Simulation summary

At the PBEsol level, GeSiO4 (C2/m, monoclinic) shows a m_e* of 0.36 m0.
According to PBE, anti-Ruddlesden-Popper Sr4P2O has a m_e* of 0.29 m0.
At the rev-vdW-DF2 level, Li2As3 (C2/m, monoclinic) (remark: doubtful) shows a m_e* of 0.25 m0.
According to LDA, LaYO3 (lanthanum yttriate) (Cm, monoclinic) (under biaxial strain of +2% in the (001) plane) (remark: doubtful: the differences between the cells may be largely numerical noise or rounding) has a m_e* of 1.09 m0.
At the PBEsol level, TaBiBa2O6 (Amm2, orthorhombic) (remark: doubtful) shows a m_e* of 7.37 m0.
At the PBEsol level, spinel CdY2S4 (Fd-3m, cubic) (under biaxial strain of +0.5% in the (001) plane) shows a m_e* of 0.22 m0.
At the r2SCAN+rVV10 level, NiSb2F12 (nickel hexafluoroantimonate) (P-1, triclinic) (remark: doubtful) shows a m_e* of 3.23 m0.
At the mBJ level, TiHfPb2O6 (Amm2, orthorhombic) (remark: doubtful) shows a m_e* of 1.40 m0.
According to PBEsol, Al4In2P3As3 (Cm, monoclinic) (remark: doubtful) has a m_e* of 0.33 m0.
According to vdW-DF-C09, SnHfSrPbO6 (P4/mmm, tetragonal) has a m_e* of 0.39 m0.
At the LDA level, MoWS4 (Pm, monoclinic) (under biaxial strain of -1% in the (001) plane) (remark: doubtful) shows a m_e* of 0.53 m0.
According to optB88-vdW, LiInS2 (R3m) has a m_e* of 0.18 m0.
At the rev-vdW-DF2 level, PbZnO2 (P4mm, tetragonal) (-1% uniaxial strain parallel to [100]) (remark: doubtful) shows a m_e* of 0.71 m0.
According to PBEsol, Al3GaN4 (C2/m, monoclinic) (under biaxial strain of -1% in the (001) plane) has a m_e* of 0.29 m0.
According to r2SCAN, Al4Cu3LiO8 (C2, monoclinic) has a m_e* of 0.61 m0.
At the PBEsol level, vacancy-ordered double perovskite caesium hexachloroplatinate (Fm-3m, cubic) (under biaxial strain of -0.75% in the (001) plane) shows a m_e* of 0.81 m0.
At the PBEsol+D3(BJ) level, Al4N3P (P-6m2, hexagonal) (remark: doubtful: it relaxed to a cell whose proportions differ from the given one's by over 8%) shows a m_e* of 0.18 m0.
At the PBEsol level, Al2InF9 (P4/mmm, tetragonal) (at a pressure of 3 GPa) shows a m_e* of 0.66 m0.
According to PBE, GaInLi2O4 (P2/m, monoclinic) has a m_e* of 0.34 m0.
According to rev-vdW-DF2, α-GeSe (Pnma) (-0.75% uniaxial strain along [001]) has a m_e* of 0.23 m0.
According to PBE, Ge3Si3N8 (P-6, hexagonal) (-2.25% (0001) biaxial strain, out-of-plane dimension fixed) has a m_e* of 0.40 m0.
At the AM05 level, Al2LuLaO6 (I-42m, tetragonal) shows a m_e* of 0.73 m0.
According to r2SCAN, gahnite (zinc aluminate) (under biaxial strain of +1.2% in the (001) plane) has a m_e* of 0.37 m0.
According to r2SCAN, In2Ba3O3Se3 (Imm2, orthorhombic) (same cell size and shape as Ba3In2O3S3) has a m_e* of 0.40 m0.
At the r2SCAN+D3(BJ) level, Mo2SSe3 (P3m1, trigonal) (+2% (0001) biaxial strain, out-of-plane dimension fixed) shows a m_e* of 0.63 m0.
According to PBEsol, wurtzite boron nitride (+2.4% uniaxial strain parallel to [1-100]) has a m_e* of 0.42 m0.
According to r2SCAN+D3(BJ), SnSSe (Cm) (+2% biaxial strain in the (001) plane, other dimensions held) has a m_e* of 0.41 m0.
According to rSCAN, B2NP (P-6m2, hexagonal) (at a pressure of 1.5 GPa) has a m_e* of 0.12 m0.
At the PBE level, Zr2SrBaO6 (P4/mmm, tetragonal) (at a pressure of 2 GPa) shows a m_e* of 0.50 m0.
At the PBE level, Mg2InAl3O8 (R-3m) shows a m_e* of 0.35 m0.
At the PBEsol level, Zn4PbSe5 (R3m, rhombohedral) (remark: doubtful) shows a m_e* of 0.89 m0.
According to PBE, LiBiTi2O6 (R3) (+2% biaxial strain in the (0001) plane, other dimensions held) (remark: doubtful) has a m_e* of 1.05 m0.